Li on the Zn site in ordered Mg0.5Zn0.5O [No. 122] (under +0.75% of biaxial strain in the (001) plane, 25% Li) was studied in DFT (PBEsol), where its net spin magnetic moment per cell equals 0.953 μB and its maximum local spin moment equals 0.134 μB.

TiTaO4 [No. 13] was studied in DFT (r2SCAN), where its net spin moment equals 0.17 μ_B/atom.